Relaxed structures from a DFT study of these cases:
- an O vacancy with added 2 F near the interface of amorphous Al2O3 on monolayer MoS2
- an O vacancy near the interface of amorphous Al2O3 on monolayer MoS2

They can include metastable forms and reference structures, such as a clean host or a free molecule. Learned potentials proposed many of the starting structures, and made any amorphous part.

A periodic cell (Al60F2H8Mo16O93S32), relaxed in r2SCAN+rVV10:
211
Lattice="12.6898 0 0 0 10.9897 0 0 0 19.6064" pbc="T T T"
S 3.515 1.694 1.513
S 6.677 1.692 1.508
S 9.846 1.691 1.513
S 1.912 4.436 1.537
S 5.09 4.438 1.512
S 8.258 4.442 1.506
S 11.442 4.439 1.504
S 0.338 7.188 1.49
S 3.517 7.179 1.51
S 6.676 7.184 1.518
S 9.836 7.196 1.502
S 1.944 9.925 1.526
S 5.099 9.927 1.517
S 8.258 9.929 1.512
S 11.41 9.934 1.518
S 0.311 1.707 1.577
Mo 11.434 6.282 3.045
Mo 1.928 0.781 3.07
Mo 5.096 0.774 3.071
Mo 8.258 0.772 3.066
Mo 11.425 0.768 3.082
Mo 0.327 3.543 3.102
Mo 3.509 3.522 3.079
Mo 6.677 3.522 3.071
Mo 9.849 3.533 3.062
Mo 1.922 6.276 3.065
Mo 5.096 6.264 3.077
Mo 8.263 6.27 3.07
Mo 0.319 9.014 3.054
Mo 3.522 9.003 3.074
Mo 6.683 9.013 3.079
Mo 9.844 9.019 3.076
S 0.332 1.692 4.641
S 3.515 1.684 4.622
S 6.679 1.69 4.631
S 9.84 1.702 4.618
S 5.096 4.432 4.638
S 8.264 4.438 4.627
S 1.925 4.457 4.64
S 11.42 4.478 4.612
S 0.325 7.189 4.615
S 3.508 7.177 4.635
S 6.683 7.179 4.639
S 9.853 7.187 4.62
S 1.909 9.915 4.584
S 5.097 9.933 4.636
S 8.264 9.935 4.639
S 11.435 9.927 4.631
H 2.014 10.602 6.575
H 9.083 1.748 7.015
H 3.25 2.341 7.3
O 2.273 2.643 7.342
O 11.368 3.492 7.337
H 9.258 5.191 7.366
O 2.34 10.905 7.439
O 8.92 6.053 7.631
F 11.479 6.378 7.631
O 10.679 8.948 7.584
O 12.385 0.586 7.831
O 4.751 2.059 7.771
O 9.494 1.57 7.867
O 0.873 8.84 7.855
O 6.638 4.635 8.048
O 1.091 5.396 8.041
O 3.879 4.798 8.094
Al 1.373 1.3 8.199
Al 11.278 1.98 8.158
Al 12.078 4.799 8.169
Al 9.874 7.554 8.201
Al 12.057 9.76 8.199
F 8.099 8.02 8.348
Al 5.297 3.626 8.404
Al 1.121 7.171 8.424
O 2.895 7.59 8.382
Al 2.247 4.071 8.451
Al 7.301 6.164 8.533
Al 2.675 9.426 8.487
O 4.601 9.902 8.451
O 5.696 7.152 8.584
Al 5.2 0.635 8.692
Al 4.117 6.392 8.794
O 6.868 1.073 9.113
O 0.512 2.796 9.158
Al 8.577 1.386 9.406
Al 5.63 8.728 9.378
O 2.379 1.119 9.648
O 10.901 1.926 9.923
O 11.613 4.847 9.865
O 10.174 7.243 9.902
O 0.306 7.301 9.979
O 12.058 9.875 9.984
O 2.638 3.782 10.146
O 9.4 0.025 10.178
O 5.275 3.384 10.201
O 2.212 9.675 10.233
O 7.66 6.195 10.315
O 6.893 9.409 10.346
O 4.886 0.584 10.498
O 3.762 6.144 10.532
Al 1.631 2.399 10.627
O 8.052 2.561 10.645
Al 11.78 3.282 10.689
Al 11.25 0.264 10.796
Al 11.567 6.436 10.756
Al 6.226 1.929 10.878
O 4.691 8.562 10.884
Al 0.632 8.864 10.904
Al 3.168 0.176 10.957
Al 4.03 4.437 11.118
Al 8.28 10.117 11.146
Al 8.97 7.151 11.313
O 0.184 0.915 11.367
Al 3.488 7.543 11.641
O 0.512 3.244 11.822
Al 6.877 5.613 11.766
Al 5.679 9.94 11.763
O 9.215 8.834 11.873
O 7.095 0.203 12.042
O 10.577 3.548 12.03
O 2.636 1.678 12.126
Al 8.862 3.129 12.074
O 10.283 6.249 12.109
O 1.817 7.928 12.117
O 12.616 5.711 12.238
O 5.355 4.97 12.297
O 12.106 8.419 12.298
O 3.958 10.365 12.423
O 10.678 10.833 12.497
O 5.884 2.293 12.642
O 2.909 4.375 12.636
O 7.735 4.319 12.691
O 7.769 6.8 12.744
Al 0.787 1.538 12.896
Al 10.612 9.115 13.05
Al 1.038 4.433 13.084
Al 10.975 4.957 13.096
Al 0.519 7.171 13.125
O 8.858 1.818 13.222
O 6.245 9.026 13.217
O 4.053 7.128 13.33
Al 7.11 1.257 13.64
Al 3.245 2.706 13.616
Al 10.354 1.054 13.708
Al 6.116 3.832 13.696
O 1.452 0.032 13.78
Al 3.191 10.819 13.88
Al 3.429 5.589 14.024
O 12.038 1.553 14.073
O 1.509 2.857 14.124
Al 8.133 5.742 14.111
O 1.602 5.878 14.138
Al 4.952 8.385 14.191
O 12.217 4.356 14.298
O 9.669 4.82 14.314
O 4.363 3.892 14.496
O 9.509 8.644 14.489
O 3.773 1.294 14.667
O 12.153 7.161 14.652
O 6.905 2.629 14.836
O 6.583 5.263 14.821
Al 7.521 9.148 14.775
O 6.984 10.913 14.827
O 3.69 9.487 14.941
O 11.752 9.75 14.882
Al 0.294 10.957 15.09
O 9.819 0.434 15.218
Al 12.629 2.839 15.376
O 6.064 8.246 15.529
Al 0.098 5.654 15.658
O 8.49 6.579 15.735
O 3.684 5.878 15.824
Al 10.149 7.147 15.773
Al 9.947 4.36 16.037
Al 12.582 8.381 15.979
Al 10.071 9.808 16.035
O 0.541 1.3 16.249
O 10.842 2.83 16.22
O 1.178 9.643 16.212
Al 4.459 4.34 16.266
Al 4.121 1.441 16.421
O 11.048 5.69 16.392
O 8.29 9.628 16.446
O 0.716 4.124 16.471
Al 2.916 9.53 16.523
Al 7.063 2.762 16.602
Al 7.131 5.519 16.608
O 1.01 7.012 16.619
Al 7.109 0.026 16.667
Al 9.892 1.408 16.682
O 3.391 3.015 16.828
O 8.379 4.14 16.79
O 10.947 8.362 16.771
O 5.775 1.323 16.901
O 5.947 4.095 17.067
Al 2.679 6.623 17.123
O 3.046 0.204 17.213
O 8.205 1.448 17.152
Al 5.612 8.084 17.22
O 3.676 8.15 17.343
O 10.62 0.01 17.48
Al 2.001 3.825 17.621
Al 1.389 0.785 17.679
O 6.362 6.653 17.702
O 5.993 9.794 17.718
H 11.39 10.876 18.067
O 2.66 5.29 18.212
H 5.479 10.235 18.405
O 1.542 2.363 18.556
O 0.366 10.841 18.706
H 0.541 9.939 18.977
H 1.009 2.371 19.375

A periodic cell (Al60F2H8Mo16O93S32), relaxed in r2SCAN+rVV10:
211
Lattice="12.6898 0 0 0 10.9897 0 0 0 19.6064" pbc="T T T"
S 3.542 1.723 1.518
S 6.706 1.723 1.518
S 9.872 1.723 1.525
S 1.936 4.458 1.541
S 5.117 4.464 1.519
S 8.287 4.469 1.517
S 11.468 4.465 1.514
S 0.365 7.213 1.489
S 3.545 7.204 1.508
S 6.704 7.212 1.524
S 9.863 7.223 1.511
S 1.971 9.955 1.524
S 5.127 9.96 1.518
S 8.287 9.963 1.521
S 11.432 9.964 1.525
S 0.334 1.736 1.586
Mo 0.347 9.043 3.049
Mo 1.954 0.808 3.073
Mo 5.122 0.804 3.076
Mo 8.285 0.804 3.078
Mo 11.45 0.797 3.092
Mo 3.534 3.55 3.084
Mo 0.353 3.57 3.113
Mo 6.705 3.553 3.081
Mo 9.876 3.564 3.077
Mo 1.95 6.301 3.063
Mo 5.119 6.291 3.08
Mo 8.291 6.297 3.077
Mo 11.463 6.309 3.05
Mo 3.549 9.03 3.073
Mo 6.708 9.046 3.08
Mo 9.87 9.047 3.085
S 3.539 1.711 4.628
S 6.702 1.721 4.64
S 9.869 1.731 4.631
S 1.953 4.486 4.648
S 5.119 4.461 4.643
S 8.29 4.469 4.642
S 11.451 4.509 4.624
S 0.361 7.22 4.608
S 3.532 7.205 4.635
S 6.705 7.212 4.637
S 9.883 7.213 4.629
S 1.935 9.94 4.582
S 5.12 9.962 4.637
S 8.289 9.963 4.646
S 11.467 9.952 4.636
S 0.36 1.718 4.65
H 1.977 10.609 6.582
H 7.864 7.775 7.039
H 9.119 2.065 7.072
H 3.199 2.331 7.291
O 2.229 2.619 7.348
O 11.562 3.435 7.273
O 2.335 10.905 7.434
F 12.01 6.804 7.57
O 10.605 8.986 7.601
F 10.117 5.659 7.658
O 12.374 0.575 7.844
O 4.726 2.03 7.767
O 8.209 7.292 7.799
O 9.503 1.686 7.869
O 0.839 8.9 7.894
O 6.602 4.588 7.99
Al 11.856 4.953 8.016
O 3.808 4.763 8.119
O 1.025 5.337 8.07
Al 10.039 7.446 8.126
Al 1.368 1.274 8.225
Al 11.322 2.002 8.171
Al 12.012 9.785 8.214
Al 5.226 3.605 8.391
Al 0.981 7.152 8.366
O 2.793 7.574 8.35
Al 2.121 4.021 8.493
Al 2.583 9.408 8.486
O 4.549 9.886 8.457
Al 7.07 6.106 8.596
O 5.571 7.133 8.616
Al 5.168 0.614 8.695
Al 3.965 6.369 8.8
O 6.848 1.064 9.103
O 0.538 2.726 9.222
Al 8.56 1.405 9.374
Al 5.524 8.72 9.402
O 2.409 1.081 9.659
O 11.609 4.87 9.793
O 10.148 7.207 9.849
O 10.934 1.925 9.939
O 0.293 7.312 10.005
O 12.02 9.867 9.998
O 9.389 0.041 10.129
O 5.265 3.383 10.19
O 2.626 3.744 10.174
O 6.9 9.346 10.248
O 7.622 6.165 10.287
O 2.204 9.644 10.259
O 4.894 0.545 10.511
O 8.04 2.566 10.624
Al 11.819 3.317 10.633
O 3.697 6.145 10.554
Al 1.64 2.343 10.66
Al 11.571 6.421 10.739
Al 11.262 0.28 10.799
Al 6.223 1.926 10.856
O 4.678 8.553 10.932
Al 0.609 8.864 10.915
Al 3.168 0.137 10.973
Al 4.001 4.429 11.12
Al 8.263 10.103 11.061
Al 8.959 7.128 11.274
O 0.224 0.847 11.395
Al 3.445 7.545 11.667
O 0.501 3.211 11.835
Al 6.863 5.59 11.767
O 9.192 8.819 11.796
Al 5.676 9.936 11.775
O 7.104 0.162 12.007
Al 8.875 3.123 12.044
O 10.581 3.57 11.98
O 10.278 6.251 12.081
O 2.646 1.656 12.152
O 12.603 5.694 12.235
O 1.788 7.939 12.161
O 5.342 4.953 12.285
O 12.074 8.41 12.308
O 3.962 10.352 12.448
O 10.659 10.821 12.483
O 5.906 2.273 12.625
O 7.737 4.307 12.673
O 2.893 4.37 12.654
O 7.771 6.786 12.708
Al 0.782 1.514 12.918
Al 10.553 9.096 12.981
Al 1.023 4.414 13.088
Al 10.974 4.949 13.073
Al 0.485 7.165 13.135
O 8.868 1.811 13.193
O 6.249 9.005 13.211
O 4.038 7.119 13.344
Al 7.127 1.245 13.619
Al 3.234 2.698 13.631
Al 10.353 1.036 13.705
Al 6.118 3.814 13.689
O 1.456 0.021 13.816
Al 3.192 10.816 13.899
Al 3.405 5.584 14.034
O 12.032 1.537 14.082
O 1.501 2.844 14.138
Al 8.14 5.738 14.089
O 1.574 5.868 14.15
Al 4.95 8.38 14.191
O 12.205 4.341 14.294
O 9.672 4.815 14.295
O 9.5 8.66 14.446
O 4.368 3.881 14.493
O 3.775 1.292 14.681
O 12.118 7.153 14.666
O 6.918 2.617 14.821
O 6.591 5.257 14.799
Al 7.527 9.14 14.764
O 6.985 10.906 14.809
O 11.755 9.758 14.947
O 3.698 9.484 14.958
Al 0.302 10.949 15.125
O 9.805 0.431 15.213
Al 12.625 2.83 15.381
O 6.068 8.238 15.522
Al 0.097 5.642 15.657
O 8.501 6.584 15.7
Al 10.174 7.124 15.748
O 3.669 5.862 15.83
Al 9.952 4.345 16.019
Al 12.574 8.38 16.002
Al 10.078 9.799 16.022
O 10.842 2.817 16.218
O 0.546 1.302 16.267
Al 4.462 4.331 16.26
O 1.186 9.634 16.251
Al 4.124 1.437 16.431
O 11.049 5.667 16.393
O 8.291 9.621 16.431
O 0.715 4.117 16.471
Al 2.926 9.525 16.541
Al 7.068 2.756 16.588
Al 7.141 5.517 16.586
O 1.003 7.005 16.619
Al 7.113 0.02 16.652
Al 9.891 1.397 16.679
O 3.395 3.014 16.836
O 8.382 4.138 16.769
O 10.926 8.34 16.775
O 5.781 1.319 16.893
O 8.204 1.443 17.147
O 5.955 4.093 17.05
Al 2.672 6.617 17.13
O 3.054 0.202 17.23
Al 5.621 8.076 17.214
O 3.683 8.136 17.349
O 10.614 0.003 17.48
Al 2 3.822 17.623
Al 1.396 0.782 17.694
O 6.378 6.646 17.689
O 5.997 9.789 17.708
H 11.384 10.877 18.068
O 2.647 5.29 18.224
H 5.491 10.229 18.402
O 1.551 2.363 18.566
O 0.369 10.849 18.728
H 0.53 9.935 18.964
H 1.015 2.373 19.382

A periodic cell (Al60F2H8Mo16O93S32), relaxed in r2SCAN+rVV10:
211
Lattice="12.6898 0 0 0 10.9897 0 0 0 19.6064" pbc="T T T"
S 3.526 1.723 1.508
S 6.689 1.722 1.505
S 9.857 1.72 1.511
S 1.921 4.462 1.533
S 5.101 4.466 1.508
S 8.27 4.47 1.504
S 11.453 4.466 1.501
S 0.349 7.216 1.486
S 3.527 7.207 1.504
S 6.687 7.215 1.511
S 9.848 7.225 1.497
S 1.953 9.954 1.52
S 5.11 9.957 1.511
S 8.27 9.959 1.509
S 11.419 9.963 1.517
S 0.32 1.735 1.576
Mo 11.445 6.309 3.04
Mo 0.33 9.043 3.049
Mo 1.939 0.81 3.066
Mo 5.108 0.803 3.065
Mo 8.269 0.802 3.064
Mo 11.434 0.797 3.081
Mo 0.337 3.571 3.1
Mo 3.519 3.551 3.074
Mo 6.688 3.551 3.068
Mo 9.861 3.562 3.061
Mo 1.932 6.304 3.06
Mo 5.106 6.293 3.07
Mo 8.274 6.301 3.063
Mo 3.533 9.032 3.068
Mo 6.693 9.043 3.073
Mo 9.854 9.048 3.074
S 0.343 1.72 4.639
S 3.527 1.712 4.615
S 6.688 1.719 4.627
S 9.85 1.73 4.618
S 1.937 4.485 4.637
S 5.106 4.463 4.633
S 8.277 4.47 4.624
S 11.432 4.507 4.609
S 0.336 7.217 4.611
S 3.519 7.206 4.629
S 6.693 7.21 4.632
S 9.865 7.215 4.615
S 1.921 9.944 4.579
S 5.107 9.963 4.629
S 8.273 9.964 4.635
S 11.447 9.954 4.628
H 2.1 10.577 6.57
H 9.136 1.784 7.037
H 9.149 5.621 7.231
H 3.267 2.308 7.286
O 2.294 2.614 7.328
O 11.419 3.445 7.301
O 2.403 10.868 7.447
F 11.444 6.325 7.518
O 8.709 6.378 7.633
O 10.704 9.027 7.555
O 12.439 0.572 7.822
O 4.748 1.974 7.778
O 0.903 8.822 7.839
O 9.533 1.56 7.886
O 6.665 4.458 8.041
O 1.084 5.374 8.037
O 3.88 4.744 8.112
Al 12.045 4.814 8.099
Al 1.42 1.266 8.188
Al 11.332 1.962 8.167
Al 12.108 9.766 8.187
Al 9.659 7.873 8.262
Al 5.264 3.534 8.419
Al 1.114 7.148 8.402
O 2.901 7.546 8.37
F 8.059 8.563 8.351
Al 2.21 4.026 8.466
Al 2.719 9.379 8.485
O 4.665 9.826 8.45
Al 7.207 5.981 8.578
O 5.724 7.066 8.589
Al 5.224 0.562 8.7
Al 4.106 6.348 8.799
O 6.88 1.023 9.131
O 0.548 2.777 9.142
Al 8.585 1.362 9.402
Al 5.727 8.67 9.377
O 2.401 1.09 9.651
O 11.576 4.854 9.81
O 10.955 1.911 9.935
O 0.271 7.297 9.946
O 10.099 7.32 9.874
O 12.076 9.869 9.972
O 9.416 0.02 10.194
O 5.264 3.331 10.215
O 2.632 3.746 10.158
O 2.234 9.637 10.22
O 7.638 6.173 10.311
O 6.914 9.363 10.439
O 4.898 0.522 10.509
O 3.759 6.109 10.533
Al 1.62 2.353 10.629
O 8.057 2.543 10.641
Al 11.772 3.314 10.675
Al 11.512 6.451 10.686
Al 11.283 0.257 10.801
Al 6.234 1.882 10.896
O 4.718 8.514 10.863
Al 0.636 8.846 10.889
Al 3.171 0.14 10.96
Al 4.02 4.402 11.12
Al 8.299 10.129 11.187
Al 8.945 7.183 11.328
O 0.241 0.868 11.368
Al 3.495 7.525 11.627
O 0.497 3.22 11.811
Al 6.864 5.603 11.779
Al 5.677 9.911 11.765
O 9.228 8.848 11.926
O 10.565 3.56 12.013
O 7.093 0.214 12.054
O 2.648 1.655 12.136
Al 8.856 3.126 12.069
O 10.265 6.243 12.05
O 1.814 7.891 12.086
O 12.592 5.694 12.212
O 5.346 4.951 12.294
O 12.113 8.421 12.291
O 3.943 10.314 12.426
O 10.695 10.843 12.497
O 2.9 4.359 12.636
O 5.876 2.283 12.652
O 7.729 4.315 12.693
O 7.754 6.802 12.739
Al 0.794 1.518 12.902
Al 1.024 4.418 13.069
Al 10.971 4.975 13.07
Al 0.509 7.151 13.097
Al 10.647 9.131 13.092
O 8.856 1.825 13.23
O 6.236 9.024 13.239
O 4.046 7.117 13.326
Al 3.242 2.694 13.617
Al 10.351 1.057 13.707
Al 7.104 1.257 13.652
Al 6.105 3.824 13.7
O 1.452 0.021 13.794
Al 3.189 10.809 13.879
Al 3.414 5.58 14.017
O 12.035 1.546 14.067
O 1.501 2.846 14.119
Al 8.119 5.75 14.114
O 1.587 5.866 14.12
Al 4.934 8.376 14.198
O 12.203 4.348 14.282
O 9.669 4.856 14.3
O 4.354 3.884 14.497
O 9.503 8.631 14.512
O 12.14 7.148 14.631
O 3.774 1.283 14.668
O 6.9 2.629 14.842
O 6.569 5.263 14.816
Al 7.498 9.146 14.786
O 11.745 9.732 14.84
O 6.974 10.914 14.839
O 3.673 9.477 14.948
Al 0.28 10.945 15.089
O 9.814 0.42 15.212
Al 12.619 2.833 15.364
O 6.044 8.242 15.54
Al 0.084 5.644 15.639
O 8.469 6.58 15.742
O 3.668 5.872 15.817
Al 10.131 7.144 15.769
Al 9.937 4.361 16.021
Al 12.572 8.364 15.96
Al 10.048 9.797 16.043
O 0.52 1.293 16.247
O 10.824 2.825 16.198
O 1.152 9.636 16.213
Al 4.444 4.336 16.266
Al 4.11 1.434 16.424
O 11.037 5.689 16.385
O 0.702 4.117 16.459
Al 2.893 9.525 16.524
O 8.271 9.624 16.458
Al 7.054 2.761 16.606
Al 7.116 5.518 16.609
O 0.998 7.001 16.599
Al 7.093 0.025 16.678
Al 9.882 1.403 16.673
O 3.378 3.009 16.825
O 8.369 4.14 16.779
O 10.946 8.36 16.762
O 5.764 1.323 16.91
O 5.935 4.094 17.065
Al 2.663 6.616 17.115
O 3.027 0.2 17.211
O 8.197 1.445 17.151
Al 5.591 8.079 17.229
O 3.654 8.144 17.345
O 10.612 0.005 17.471
Al 1.985 3.819 17.612
Al 1.371 0.784 17.678
O 6.341 6.647 17.706
O 5.973 9.791 17.726
H 11.378 10.872 18.064
O 2.646 5.283 18.202
H 5.47 10.226 18.424
O 1.524 2.362 18.549
O 0.35 10.841 18.706
H 0.521 9.937 18.971
H 0.998 2.37 19.372

A periodic cell (Al60F2H8Mo16O93S32), relaxed in r2SCAN+rVV10:
211
Lattice="12.6898 0 0 0 10.9897 0 0 0 19.6064" pbc="T T T"
S 3.547 1.731 1.518
S 6.712 1.732 1.519
S 9.878 1.731 1.526
S 1.941 4.466 1.542
S 5.123 4.473 1.519
S 8.293 4.478 1.518
S 11.473 4.473 1.516
S 0.37 7.221 1.49
S 3.55 7.213 1.509
S 6.71 7.221 1.524
S 9.869 7.232 1.512
S 1.977 9.963 1.524
S 5.132 9.968 1.518
S 8.293 9.971 1.522
S 11.437 9.973 1.526
S 0.339 1.744 1.588
Mo 1.96 0.817 3.074
Mo 5.128 0.813 3.076
Mo 8.291 0.812 3.08
Mo 11.456 0.805 3.093
Mo 0.359 3.578 3.114
Mo 3.539 3.558 3.085
Mo 6.71 3.561 3.082
Mo 9.882 3.572 3.079
Mo 1.956 6.309 3.064
Mo 5.125 6.299 3.08
Mo 8.297 6.306 3.078
Mo 11.468 6.317 3.052
Mo 3.554 9.039 3.073
Mo 0.353 9.051 3.05
Mo 6.714 9.055 3.081
Mo 9.876 9.056 3.087
S 3.544 1.72 4.628
S 6.708 1.729 4.641
S 9.874 1.74 4.632
S 1.959 4.494 4.649
S 5.124 4.47 4.644
S 8.296 4.478 4.643
S 11.457 4.518 4.626
S 0.367 7.229 4.609
S 3.538 7.214 4.636
S 6.711 7.221 4.638
S 9.888 7.222 4.631
S 1.941 9.948 4.582
S 5.126 9.971 4.637
S 8.294 9.972 4.647
S 11.473 9.96 4.638
S 0.366 1.726 4.651
H 1.979 10.608 6.582
H 7.863 7.774 7.04
H 9.117 2.064 7.072
H 3.198 2.329 7.291
O 2.228 2.616 7.348
O 11.56 3.432 7.273
O 2.334 10.903 7.435
F 12.007 6.802 7.571
O 10.603 8.984 7.6
F 10.115 5.656 7.658
O 12.372 0.573 7.844
O 4.724 2.028 7.767
O 8.207 7.289 7.799
O 9.501 1.683 7.869
O 0.837 8.898 7.894
O 6.6 4.585 7.99
Al 11.854 4.95 8.015
O 3.807 4.761 8.119
O 1.023 5.335 8.07
Al 10.038 7.444 8.125
Al 1.367 1.272 8.225
Al 11.32 1.999 8.17
Al 12.01 9.783 8.213
O 2.791 7.572 8.35
Al 5.224 3.602 8.391
Al 0.979 7.149 8.365
Al 2.119 4.019 8.493
Al 2.581 9.406 8.486
O 4.548 9.883 8.457
Al 7.069 6.103 8.596
O 5.57 7.13 8.616
Al 5.167 0.612 8.695
Al 3.964 6.366 8.8
O 6.846 1.061 9.103
O 0.536 2.724 9.222
Al 8.559 1.403 9.374
Al 5.523 8.717 9.401
O 2.408 1.078 9.659
O 11.608 4.868 9.793
O 10.147 7.204 9.849
O 10.932 1.923 9.938
O 0.291 7.31 10.005
O 12.019 9.864 9.998
O 9.388 0.038 10.129
O 5.263 3.38 10.19
O 2.624 3.742 10.174
O 6.899 9.343 10.248
O 7.621 6.162 10.286
O 2.203 9.641 10.259
O 4.893 0.542 10.511
O 8.039 2.563 10.624
Al 11.818 3.314 10.633
O 3.696 6.142 10.554
Al 1.639 2.34 10.66
Al 11.569 6.418 10.739
Al 11.261 0.277 10.799
Al 6.221 1.923 10.856
O 4.677 8.551 10.932
Al 0.607 8.861 10.915
Al 3.167 0.134 10.973
Al 3.999 4.427 11.12
Al 8.261 10.101 11.061
Al 8.957 7.125 11.274
O 0.223 0.845 11.395
Al 3.443 7.542 11.667
O 0.5 3.209 11.835
Al 6.861 5.588 11.767
O 9.19 8.816 11.796
Al 5.675 9.933 11.775
O 7.103 0.16 12.007
Al 8.874 3.121 12.044
O 10.579 3.567 11.98
O 10.277 6.249 12.081
O 2.644 1.653 12.152
O 12.602 5.692 12.235
O 1.786 7.936 12.16
O 5.34 4.95 12.285
O 12.073 8.407 12.307
O 3.96 10.35 12.448
O 10.657 10.818 12.483
O 5.904 2.271 12.625
O 7.736 4.304 12.673
O 2.892 4.368 12.653
O 7.769 6.783 12.708
Al 0.78 1.511 12.918
Al 10.552 9.093 12.98
Al 1.022 4.411 13.088
Al 10.973 4.946 13.073
Al 0.483 7.162 13.135
O 8.867 1.809 13.193
O 6.248 9.003 13.21
O 4.036 7.116 13.343
Al 7.125 1.243 13.619
Al 3.233 2.695 13.631
Al 10.351 1.033 13.705
Al 6.117 3.811 13.688
O 1.454 0.018 13.816
Al 3.191 10.813 13.899
Al 3.403 5.582 14.033
O 12.031 1.535 14.082
O 1.5 2.842 14.138
Al 8.138 5.736 14.089
O 1.573 5.866 14.15
Al 4.948 8.377 14.191
O 12.204 4.339 14.294
O 9.671 4.813 14.295
O 9.499 8.658 14.446
O 4.367 3.879 14.493
O 3.774 1.29 14.681
O 12.117 7.151 14.666
O 6.916 2.615 14.821
O 6.589 5.254 14.799
Al 7.526 9.137 14.764
O 6.983 10.903 14.809
O 11.754 9.756 14.948
O 3.696 9.482 14.958
Al 0.301 10.947 15.126
O 9.803 0.428 15.214
Al 12.624 2.828 15.381
O 6.066 8.236 15.522
Al 0.095 5.64 15.656
O 8.5 6.582 15.7
Al 10.173 7.121 15.748
O 3.668 5.86 15.829
Al 9.951 4.343 16.018
Al 12.573 8.378 16.002
Al 10.077 9.796 16.022
O 10.84 2.815 16.218
O 0.544 1.3 16.267
Al 4.461 4.329 16.26
O 1.185 9.632 16.251
Al 4.123 1.435 16.431
O 11.048 5.665 16.393
O 8.29 9.618 16.431
O 0.714 4.114 16.471
Al 2.925 9.523 16.541
Al 7.067 2.754 16.588
Al 7.14 5.514 16.586
O 1.002 7.003 16.618
Al 7.112 0.018 16.651
Al 9.89 1.395 16.679
O 3.394 3.012 16.835
O 8.381 4.135 16.769
O 10.925 8.338 16.775
O 5.78 1.316 16.893
O 8.203 1.441 17.147
O 5.954 4.09 17.05
Al 2.672 6.615 17.13
O 3.053 0.2 17.23
Al 5.62 8.073 17.214
O 3.682 8.134 17.349
O 10.613 0.001 17.48
Al 2 3.82 17.623
Al 1.395 0.781 17.694
O 6.377 6.643 17.689
O 5.995 9.786 17.708
H 11.383 10.875 18.069
O 2.646 5.287 18.223
H 5.49 10.226 18.402
O 1.551 2.361 18.566
O 0.368 10.848 18.729
H 0.53 9.934 18.966
H 1.017 2.372 19.383
